Calculated properties

DFT (PBEsol) gives Cu₆ZnGe in P6̄m2, hexagonal (ε_[0001] = +2%, uniaxial) a calculated band gap of 0.0 eV.
SevenNet-0 (machine-learned potential) gives CuAu-ordered Al₀.₅Ga₀.₅N a volume of 11 Å³ per atom.
MACE-MPA-0 (machine-learned potential) gives Ru3IrO8 in Cmmm (-2% biaxial strain in the (010) plane) a volume of 11 Å³ per atom.
DFT (r2SCAN) predicts that ordered Cd₀.₇₅Mg₀.₂₅S₀.₅Se₀.₅ in Cmm2, orthorhombic (remark: without LO-TO splitting) has a highest zone-center phonon of 325 cm⁻¹.
DFT (PBEsol) predicts that NaAgHgTe₂ in P4̄m2, tetragonal (remark: without LO-TO splitting) has a highest zone-center phonon of 199 cm⁻¹.
SCAN gives C₃Si₅ in P3m1, trigonal (remark: doubtful: it includes the strain energy of another functional's geometry) a formation energy of 0.1 eV per atom.
PW91 gives SnSrTi₂O₆ in P4/mmm, tetragonal (remark: doubtful: it includes the strain energy of another functional's geometry) a formation energy of -2.7 eV per atom.
PET-OMat-S+D3(BJ) (machine-learned potential) predicts that ordered GaTe₀.₂₅Se₀.₅S₀.₂₅ in P3m1, trigonal has a formation energy of -0.5 eV per atom.